Calculated properties

Sb₄Se₂STe₃ [Cm, No. 8], +4.5% biaxial (010) strain at constant perpendicular cell length; PBEsol; mean distance to the nearest neighbour: 2.733 Å; shortest distance from S to its first shell of neighbours: 2.566 Å; longest distance from S to its first shell of neighbours: 2.566 Å
Mo₂SeTe₃ [P3m1, No. 156], -0.8% uniaxial deformation along [0001]; rev-vdW-DF2; calculated band gap: 0.52 eV
PtRhO₄ [Pmmm, No. 47], +2.4% biaxial (001) strain at constant perpendicular cell length; PBE; density of states within about 0.4 eV of the Fermi level: 0.644 states/eV per atom; energy relative to the unstrained cell: 20.80 meV/atom; mean in-plane stress, positive in tension: 12.19 GPa
Zn₃Mg₂O₅ [I4̄m2, No. 119], at 12 gigapascals; rigid-ion Morse (force field); volume: 11.0 Å³ per atom
Co₈NbTa₂Ti [R3m, No. 160], -0.8% uniaxial deformation along [0001]; MACE-MPA-0 (machine-learned potential); volume: 12.7 Å³ per atom
Al₂InScAs₄ [I4/mmm, No. 139]; PBE; calculated band gap: 0.00 eV
CuAsF₄ [R3̄m, No. 166]; SevenNet-0 (machine-learned potential); energy of formation: -1.50 eV per atom
Cu₃BiS₃ [R3̄, No. 148], -1.6% (0001) biaxial strain; PBE; energy relative to the unstrained cell: 3.536 meV/atom; mean in-plane stress, positive in tension: -2.005 GPa
TaLaO₂S₂ [R3̄m, No. 166]; SevenNet-0 (machine-learned potential) (remark: without LO-TO splitting); top optical phonon: 649 cm⁻¹
In₂NbTaSe₄ [P6̄m2, No. 187], at 3 gigapascals; PBEsol; lattice constant a: 3.337 Å; lattice constant c: 36.20 Å; density: 7.796 g/cm³; mean distance to the nearest neighbour: 2.627 Å; shortest distance from In to its first shell of neighbours: 2.828 Å; longest distance from In to its first shell of neighbours: 2.862 Å
Sc2InGaO6 [R3], -2.25% uniaxial strain along [11-20], other dimensions held; PBE; mean distance to the nearest neighbour: 2.018 Å; shortest distance from In to its first shell of neighbours: 2.123 Å; longest distance from In to its first shell of neighbours: 2.298 Å
InNi₂Sb [Immm, No. 71]; PBE; longest distance from Ni to its first shell of neighbours: 3.233 Å
Mn₂SrBaO₆ [P6̄m2, No. 187], FM state; PBE; net moment: 0.60 μB per atom
Mo₃WSe₂Te₆ [Cm, No. 8], -1% uniaxial deformation along [010]; rev-vdW-DF2; hole mass (harmonic mean over directions): 2.260 m_e; energy relative to the unstrained cell: 1.057 meV/atom; uniaxial stress, positive in tension: -1.352 GPa
AlInO₃ [Imma, No. 74], at 9 gigapascals; LDA; volume: 9.3 Å³ per atom
Ta₂LiAgO₆ [Cmmm, No. 65], at 6 gigapascals; HSE06@PBE; calculated smallest direct gap: 3.334 eV
KNaCr2Se4 [C2/m], spins alternating (010) planes; PBEsol; largest spin moment on one atom: 2.693 μB; energy relative to the ferromagnetic start: 50.85 meV per Cr atom
Ag2F3 [R-3c]; SevenNet-l3i5 (machine-learned potential) (remark: doubtful: it relaxed to a cell whose proportions differ from the given one's by over 8%); volume: 16.2 Å³ per atom
In4AlBN6 [P3m1]; PET-OMat-S (machine-learned potential); volume: 13.6 Å³ per atom
hexagonal GaN, -1.5% uniaxial deformation along [0001]; r2SCAN; energy relative to the unstrained cell: 2.811 meV/atom; uniaxial stress, positive in tension: -5.066 GPa
PbCu₃ [P6̄m2, No. 187]; PBEsol; density: 9.665 g/cm³; mean distance to the nearest neighbour: 2.512 Å; lattice constant a: 3.660 Å; lattice constant c: 5.892 Å; mean distance from the Pb site to its 12 nearest neighbours: 3.075 Å
LuVMo2 [P2/m]; SevenNet-l3i5 (machine-learned potential); energy of formation: 0.27 eV per atom
cubic Si₃N₄; PBE (remark: doubtful); hole mass (harmonic mean over directions): 0.762 m_e
Zr₂SrBaO₆ [Amm2, No. 38], +1.5% (001) biaxial strain; HSE06@PBE; calculated band gap: 4.98 eV
MgFeO₂ [C2/m, No. 12]; revPBE (remark: not the ground state); largest spin moment on one atom: 3.589 μB
HfTa [Cmmm], on the lattice of TiTa; PBEsol; bulk modulus: 227 GPa
TiSi2O6 [C2], -3.6% uniaxial strain along [010]; rigid-ion Morse (force field); energy relative to the unstrained cell: 3.588 meV/atom; uniaxial stress, positive in tension: -2.265 GPa
CoSb₂Se₄, sheet; PBEsol; density of states within about 0.2 eV of the Fermi level: 0.435 states/eV per atom; spin polarisation near the Fermi level: 59.42 %; largest spin moment on one atom: 0.910 μB
cubic BaTiO3 [Pm-3m], -3.6% uniaxial strain along [111], other dimensions held; HSE03; calculated smallest direct gap: 2.820 eV [observed: unstrained BaTiO3 (Pm-3m): band gap 3.41 eV (thermal gap from high-temperature equilibrium conductivity (above 600 C), conductivity minimum vs PO2)]
NbPbBaKO₆ [F4̄3m, No. 216]; MACE-MPA-0 (machine-learned potential) (remark: without LO-TO splitting); top optical phonon: 730 cm⁻¹
MoHfN₂ [P6̄m2, No. 187]; PBEsol; energy of formation: -1.00 eV per atom
Cd₂TeS [P4/mmm, No. 123]; PBE; volume: 24.8 Å³ per atom